Computed values

orthorhombic Be1 Cd2 S2 Se1 (#44); GGA-PBE; formation energy -0.6 eV per atom
rhombohedral C1 Pb1 Sn1 Te1 (#160), +2% uniaxial strain parallel to [11-20]; rev-vdW-DF2; lattice constant a 3.502 Å; lattice constant c 28.10 Å; density 7.646 g/cm³; mean distance to the nearest neighbour 2.398 Å; shortest distance from Pb to its first shell of neighbours 2.409 Å; longest distance from Pb to its first shell of neighbours 2.409 Å